Simulation summary

crystal, case, method, remark, result
a-InGaZnO (In:Ga:Zn = 3:1:2), "O atom (bonded to 2 In and 1 Ga; 3.02 Å from the defect) at an O vacancy holding one H (charge +1; as H on metal; the missing O was bonded to 2 In and 2 Zn; nearest metals Zn at 1.8 Å, In at 2.1 Å, In at 2.5 Å, Zn at 2.6 Å and In at 3.1 Å)", r2SCAN, "not checked against measurements; a learned potential made the glass; without the cell's charged background, about 0.2 eV higher per unit of positive charge; with the core hole its sign may differ", initial-state O 1s binding-energy shift (relative to its element's mean in the defect-free film) -0.10 eV; initial-state O 1s binding-energy shift (relative to the same atom without the defect) -0.08 eV
a-InGaZnO (In:Ga:Zn = 5:1:6), "O atom (bonded to 2 In, 1 Ga and 1 Zn at 2.08 to 2.14 Å), sample 4, generated by quenching, no defect introduced", r2SCAN, such values missed their lab check; a learned potential made the glass, quadrupole coupling C_Q of ¹⁷O -2.61 MHz; field-gradient asymmetry η 0.46
amorphous InGaZnO4, "O atom (bonded to 1 In, 1 Ga and 2 Zn; 3.46 Å from the defect) at an O vacancy (charge 0; the missing O was bonded to 2 In, 1 Ga and 1 Zn; nearest metals Ga at 1.4 Å, In at 2.0 Å, Zn at 2.5 Å, In at 2.7 Å and Zn at 3.2 Å)", r2SCAN, not checked against measurements; a learned potential made the glass; with the core hole its sign may differ, initial-state O 1s binding-energy shift (relative to its element's mean in the defect-free film) -0.05 eV; initial-state O 1s binding-energy shift (relative to the same atom without the defect) 0.13 eV
gas-phase dissociation Rh(allyl)(CO)2 → Rh(CO)2 + allyl, -, r²SCAN-D4//ωB97X-D3(BJ), not checked against measurements, bond dissociation energy at 0 K 3.16 eV
diamond (C), "interstitial boron diffusion, path: the lowest for long-range travel, charge -1", PBEsol, -, migration barrier 3.55 eV
MgCp2 adsorbed on bare Ir(111), "intact molecule, surface coverage 0.98 nm^-2", r²SCAN+rVV10, "partly dissociated, with a bond stretched by over 18%", net Bader charge on the adsorbate 0.82 e; work function change on adsorption -1.70 eV
P21/c monoclinic phase of Hf0.5Zr0.5O2 with Si dopants occupying 3.12% of cation sites, "zero stress, one Zr16Hf15SiO64 special quasirandom structure (SQS)", r²SCAN+rVV10, -, effective coordination number of O 3.3; mean bond length of O 2.110 Å
W_3 cluster adsorbed on Ru(0001), "minimum-energy configuration found, non-reacted with the surface", RPBE, the same calculation in r2SCAN+rVV10 missed its lab check, binding energy per atom against isolated adatoms (positive if bound) -0.03 eV; energy to detach one atom as an isolated adatom 0.16 eV; energy per atom relative to the bulk metal 1.37 eV; binding energy per atom against free atoms (positive if bound) 6.28 eV
gaseous TiCl4(OH2), name: aquatetrachlorotitanium, ωB97M-V//ωB97X-D3(BJ), -, change in the cation's energy on relaxing from the neutral's geometry -1.07 eV; change in the anion's energy on relaxing from the neutral's geometry -0.63 eV
gas-phase reaction Fe(OAc)2 → Fe(OAc) + OAc, -, a collision-limit estimate on r²SCAN-D4//PBE0-D3(BJ), not checked against measurements; the functionals disagree widely; a ground state's spin is unsure, log10 of an upper bound on the high-pressure rate constant in s⁻¹ (200 °C) -28.9; log10 of an upper bound on the high-pressure rate constant in s⁻¹ (300 °C) -20.5; log10 of an upper bound on the high-pressure rate constant in s⁻¹ (400 °C) -14.6
a-Nb2O5, "reaction Nb-O + H2O → Nb-OH + H-O of one molecule with one Nb-O bond, site selected as typical, Nb–O distance 2 Å, first shell of 6 O for the attacked Nb and 2 Nb for the leaving O, Nb–O–Nb = 163°", r²SCAN+rVV10, a learned potential made the glass; other bonds change too; the attacked bond doesn't fully break, zero-point correction to the reaction energy (from the free gas and the empty glass) 0.12 eV
single In atom on freestanding 1T-HfS2 monolayer with two S vacancies at nearest sites on opposite faces, "adsorption site, 46-atom periodic sheet", r²SCAN+rVV10, the spin state depends on the k-mesh, highest filled level relative to the vacuum (on the atom's side) -4.88 eV; lowest empty level relative to the vacuum (on the atom's side) -4.76 eV
one added water molecule (whole or as two hydroxyls) in amorphous In-Zn oxide (In:Zn = 1:3), "Fermi level at the conduction band minimum, against water vapour", HSE06 (relaxed in HSE06), "a learned potential made the glass; not checked against measurements, and a related check on crystals missed; without dispersion; the sites that gave a value needn't be typical", "standard deviation over sites beside voids of the formation energy (charge 0, as a whole molecule) 0.34 eV"
monoclinic (P21/c) Hf0.5Zr0.5O2 with Pb on 6.25% of the cation sites and compensating vacancies on 3.12% of the O sites, "stress-free, one quasi-random Hf15Zr15Pb2O62 cell", LDA, not checked against measurements, energy relative to the polar Pca21 phase -19.9 meV per formula unit
"hydroxylated (101) surface of α-cristobalite SiO2, 4.9 OH nm⁻², all single silanols", "reaction O-Mg(C5H5)* + H2O → O-Mg(OH)* + CpH (co-reactant's ligand exchange; following O-H* + MgCp2 → O-Mg(C5H5)* + CpH; the grafted Mg is bonded to one O and one OH of the surface), in-plane supercell area 1.63 nm²", transition-state theory on rev-vdW-DF2//r²SCAN+rVV10, r2SCAN+rVV10 missed its lab check on barriers; the products lie above the transition state, "log10 of the rate constant of crossing the barrier in s⁻¹ (from the adsorbed state, 100 °C) 7.2; log10 of the rate constant of crossing the barrier in s⁻¹ (from the adsorbed state, 200 °C) 8.4; log10 of the rate constant of crossing the barrier in s⁻¹ (from the adsorbed state, 300 °C) 9.2; log10 of the rate constant of crossing the barrier in s⁻¹ (from the adsorbed state, 400 °C) 9.7"
gas-phase proton-transfer reaction GeCl4 + HI → GeCl3I + HCl, -, ωB97X-D3(BJ), -, "activation entropy at 298 K and 1 bar (from separated reactants, singlet path) -131.6 J/(mol K); zero-point contribution to the activation enthalpy (from separated reactants, singlet path) -2.1 kJ/mol"
dissociative electron attachment to gas-phase NbO2F yielding F⁻ and NbO2, -, CCSD(T)//ωB97X-D3(BJ), not checked against measurements; some of this molecule's thresholds have a large triples correction, thermochemical threshold energy at 0 K 2.70 eV
tetragonal SrTiO3, "aluminum incorporated on the titanium sublattice, charge 0, spin 1/2, about C1 symmetry, nucleus: O with 2 Ti at 1.91 to 2.04 Å and 2 Sr at 2.65 to 2.73 Å, 2.72 Å from the atom with the most spin", r²SCAN on HSE06 geometries, this charge is never the stable one; some of the distortion may be the host's own, quadrupole coupling eQVzz/h of ¹⁷O -1.32 MHz; net spin on the atom (in its Voronoi cell) 0.068 electrons
elementary step CH3CCHCCH* + * → CH2CCHCCH* + H* on Mo(321), -, r²SCAN+rVV10//rev-vdW-DF2, not checked against measurements, reaction energy (each species adsorbed separately) -0.27 eV
3C-SiC (F-43m) at a substitutional Sn doping level of 4.5×10²⁰/cm³ (0.926% of C sites), "periodic neutral impurities, r2SCAN lattice of the undoped host, spin-orbit coupling neglected", r2SCAN, not checked against measurements, shift of the valence band edge on doping (aligned at the host's cores) -0.082 eV; spectral weight kept by the valence band edge 84 %; share of the valence band edge on Sn 1.3 %; shift of the conduction band edge on doping (aligned at the host's cores) -0.010 eV; spectral weight kept by the conduction band edge 98 %; share of the conduction band edge on Sn 1.2 %
"slab model of the tetragonal HfO2 (001) surface (P42/nmc, free-standing, 4 cation layers)", "indexed with a = 3.6 Å, b = 3.6 Å, c = 5.2 Å, coverage of 2 H2O per 25 Å² on each surface", HSE06 on r²SCAN+rVV10 geometries, "not checked against measurements; the film left that phase as it relaxed, and what it became depends on the search; sensitive to the arrangement of H; the k-mesh can miss a band edge", ionisation energy (mean of both faces) 7.09 eV; electron affinity (mean of both faces) 0.82 eV; computed band gap (counting any surface states) 6.27 eV
a free-standing (100) film of 12 cation layers cut from monoclinic (P21/c) ZrO2, bare, one-shot HSE06 on r²SCAN+rVV10 orbitals and geometries, this method missed its lab check; the k-mesh can miss a band edge, "ionisation energy (from the bulk band edge, mean of both faces) 8.50 eV"
amorphous Al2O3, "reaction Al-O + H2S → Al-SH + H-O of one molecule with one Al-O bond, at one 1.77 Å bond picked as typical, with the attacked Al bonded to 5 O, and the leaving O to 3 Al at angles of 127° and 130° to the bond", r²SCAN+rVV10, this method missed its lab check on reaction energies; a learned potential made the glass; other bonds change too; the search is unsure in glasses with a metal; the molecule falls apart with no barrier; the attacked bond doesn't fully break; includes a lasting rearrangement of the glass, "reaction energy (from the free gas and the empty glass, negative if favourable) 3.58 eV"
"aqueous cleavage of the Si-C bond of Si(OH)3-CH2Cl (a cluster model of a low-k film, as made or after a plasma) by F⁻", "associative attack at 1 molar etchant, with 3 more water molecules included explicitly", DLPNO-CCSD(T)/CBS//B3LYP-D4 plus ωB97M-V/SMD solvation, this method missed its lab check, "Gibbs energy barrier at 25 °C (largest rise from the reactants or any minimum reached first) 123.1 kJ/mol; log10 of the Eyring rate per bond in s⁻¹ (25 °C, 1 mol/L of etchant) -8.8"